Simulation summary

| Compound | Symmetry | Theory | Result | expt. |
|---|---|---|---|---|
| bcc Fe | Im-3m | r2SCAN meta-GGA | density 7.783 g cm⁻³; mean NN distance 2.492 Å; lattice constant a 2.878 Å; average distance from the Fe site to its 8 nearest neighbors 2.492 Å | density = 7.86 g/cm³ (bc cubic, 293 K), a = 2.866 Å (bcc, bulk) |
| orthorhombic GeWO5 | No. 38 | DFT (PBEsol) | density 6.446 g cm⁻³; mean NN distance 1.857 Å; lattice constant a 3.694 Å; lattice constant b 3.731 Å; lattice constant c 12.58 Å; average distance from the Ge site to its 5 nearest neighbors 1.891 Å | - |